DFT results

ScRhNi2 in P4/mmm / SevenNet-0 (machine-learned potential) / bulk modulus: 171 GPa
ordered Cd0.125Hg0.5Zn0.375S in P3m1 / PET-OMat-S (machine-learned potential) / bulk modulus: 55 GPa
Cd2La3Sn2 in Immm / MACE-MPA-0 (machine-learned potential) / bulk modulus: 46 GPa
MgZrMn4 in F-43m / MACE-MPA-0 (machine-learned potential) / bulk modulus: 141 GPa
ScNiAl in P-62m / PET-OMat-S (machine-learned potential) / bulk modulus: 106 GPa
AuCu4Sb in F-43m / HSE06 / bulk modulus: 113 GPa
LiMgRbSe2 in I-4m2 / PBEsol / bulk modulus: 26 GPa
RuZnZr2 in P4/mmm / PET-MAD-S 1.6 (machine-learned potential) / bulk modulus: 118 GPa
AlHfPd5 in P4/mmm / PBEsol / bulk modulus: 175 GPa
CSc4Se3 in Cmmm / PBEsol / bulk modulus: 102 GPa
Br3ClCs2Pd in Amm2 / LC-ωPBE / bulk modulus: 9 GPa
ordered Mg2PtIn0.5Al0.5 in P-6m2 / HSE06 / bulk modulus: 93 GPa
HfIn2N4Zn in Pm / PBEsol / bulk modulus: 141 GPa
AlLiMg2O4 in I-42m / PBEsol / bulk modulus: 108 GPa
ordered Sn0.75Ge0.25S0.5Se1.5 in P3m1 / MACE-MPA-0+D3(BJ) (machine-learned potential) / bulk modulus: 31 GPa
ordered Mg0.25Cd0.25Zn0.5S in I-4 / PET-OMat-S (machine-learned potential) / bulk modulus: 61 GPa